Computed values

We ran r²SCAN on Mo4Si in R-3m and found that its volume is 14.8 Å³/atom.
We ran r²SCAN on yttrium monoarsenide (210) in F-43m (remark: perhaps lowered by a distortion) and found that its surface energy γ is 0.99 J/m2.
When Cu3SiTe in P213 is calculated with r2SCAN+rVV10, the calculated density is 6.65 g/cm³, the energy above the convex hull of competing phases is 207 meV atom⁻¹, the energy of cohesion is 3.83 eV atom⁻¹ and the D(EF) is 0.36 per eV per atom.
We ran HSE06 on cobalt(III) fluoride in C2/c and found that its calculated bandgap energy is 4.09 eV.
When O7Zr3 in P21/c is calculated with r2SCAN+rVV10, the largest site-resolved magnetic moment is 0.57 Bohr magnetons, the magnetisation μ0M is 0.00 T and the min(E_non-FM) − EFM is -42 meV per magnetic atom.
When CrRu4Ga2Al in I4/mmm is calculated with r²SCAN, the largest site-resolved magnetic moment is 2.23 Bohr magnetons, the magnetisation μ0M is 0.13 T, the absolute spin polarisation at the Fermi level is 56 % and the min(E_non-FM) − EFM is 10 meV per magnetic atom.
When Sc3Co4Pd2In3 in P-3m1 is calculated with r²SCAN, the magnetization M is 0.00 μB per atom.
When ThZr5Ni2 in P21/m is calculated with r²SCAN, the volume is 20.9 Å³/atom.
We ran r²SCAN on Co8Ni3 in C2/m and found that its calculated density is 9.16 g/cm³, its energy above the convex hull of competing phases is 22 meV atom⁻¹, its energy of cohesion is 4.71 eV atom⁻¹ and its D(EF) is 0.75 per eV per atom.
When Li3Ni2Sc in Pm is calculated with r²SCAN, the calculated density is 3.24 g/cm³, the energy above the convex hull of competing phases is 108 meV atom⁻¹, the energy of cohesion is 3.15 eV atom⁻¹ and the D(EF) is 0.59 per eV per atom.
When thallium antimony ditelluride in R-3m is calculated with r2SCAN+rVV10, the bulk modulus B0 is 36 GPa.
When Mo2O4Sr in I41/amd is calculated with r2SCAN+U, the calculated Eg^dir is 2.88 eV.
We ran r²SCAN on BaTi3Ga5 in Pmm2 and found that its magnetization M is 0.00 μB per atom.
We ran r²SCAN on Al2CMn3 in P4132 and found that its largest site-resolved magnetic moment is 2.63 Bohr magnetons, its magnetisation μ0M is 0.00 T, its absolute spin polarisation at the Fermi level is 0.00 % and its min(E_non-FM) − EFM is -14.1 meV per magnetic atom.
When GdIn3O6 in Ia-3 is calculated with r²SCAN, the formation energy per atom is -2.26 eV atom⁻¹.
We ran r²SCAN on Ba5TbTe3 in P63/mmc (remark: 4f levels left out) and found that its calculated bandgap energy is 0.00 eV.